Al (Fm-3m), in uniaxial strain normal to (100), lateral lattice held / r2SCAN (remark: past the first instability in r2SCAN) / distance between the Al-Al neighbours that the load stretches most (at 24% tensile strain) 3.177 Å / distance between the Al-Al neighbours that the load stretches most (at 27% tensile strain) 3.223 Å / distance between the Al-Al neighbours that the load stretches most (at 30% tensile strain) 3.271 Å / distance between the Al-Al neighbours that the load stretches most (at 33% tensile strain) 3.318 Å / distance between the Al-Al neighbours that the load stretches most (at 36% tensile strain) 3.366 Å